Calculations on HfZrO4 in P-4m2 (at 4 GPa) with CHGNet 0.3.0 (machine-learned potential) yield a lowest zone-center optical phonon frequency (negative if imaginary) of -56.96 cm-1.
With DFT (PBE), we obtain for ordered BaZr0.5Hf0.5O3 in #123 a lowest zone-center optical phonon frequency (negative if imaginary) of 74.70 cm-1, a one-third of the trace of the high-frequency dielectric tensor of 4.755, a long-wavelength index of refraction (isotropic average) of 2.180 and a ne − no of 0.001.
Calculations on NiCoRuSi6 in #156 with MACE-MPA-0 (machine-learned potential) yield a lowest zone-center optical phonon frequency (negative if imaginary) of 71.93 cm-1.
With PET-OMAD-S+D3(BJ) (machine-learned potential), we obtain for InGaSeTe in R3m (+0.5% biaxial strain in the (0001) plane) a lowest zone-center optical phonon frequency (negative if imaginary) of 29.41 cm-1.
With DFT (PBEsol), we obtain for ordered In1.5Al0.5O3 in #146 ((0001) biaxial strain, ε = -2.4%) a lowest zone-center optical phonon frequency (negative if imaginary) of 134.3 cm-1.
Calculations on InNa3F6 in #225 (P = 5 GPa) with DFT-LDA yield a lowest zone-center optical phonon frequency (negative if imaginary) of -167.4 cm-1.
Calculations on GeC in #156 ((0001) biaxial strain, ε = -4.5%) with GFN1-xTB (tight binding) yield a lowest zone-center optical phonon frequency (negative if imaginary) of 87.03 cm-1.
Calculations on Ni2Ag3Al3 in P4mm with MACE-MPA-0 (machine-learned potential) yield a lowest zone-center optical phonon frequency (negative if imaginary) of 70.87 cm-1.
With PET-OMat-S (machine-learned potential), we obtain for WTaN2 in #25 a lowest zone-center optical phonon frequency (negative if imaginary) of 142.2 cm-1.
With DFT (PBEsol), we obtain for rock salt SrS in #225 (+3% uniaxial deformation along [001], cell otherwise fixed) a lowest zone-center optical phonon frequency (negative if imaginary) of 139.7 cm-1.
Calculations on MoLaCaTlO6 in #216 with PET-OMat-S (machine-learned potential) yield a lowest zone-center optical phonon frequency (negative if imaginary) of -234.5 cm-1.
Calculations on SnSiO4 in Cmmm (-1.5% biaxial strain in the (001) plane, other dimensions held) with DFT (PBEsol) yield a lowest zone-center optical phonon frequency (negative if imaginary) of 111.2 cm-1.
Calculations on TiO2 in #225 (keeping the ZrO2 lattice) with r2SCAN meta-GGA yield a lowest zone-center optical phonon frequency (negative if imaginary) of -243.2 cm-1.
With SevenNet-0+D3(BJ) (machine-learned potential), we obtain for ZnHg2Se3 in #5 a lowest zone-center optical phonon frequency (negative if imaginary) of 30.02 cm-1.
With MACE-MPA-0 (machine-learned potential), we obtain for TlBPAs in #160 (keeping the InBPAs lattice) a lowest zone-center optical phonon frequency (negative if imaginary) of 47.29 cm-1.
With DFT (PBE), we obtain for Au2Mn in #139 (keeping the BeAu2 lattice) a lowest zone-center optical phonon frequency (negative if imaginary) of 113.7 cm-1.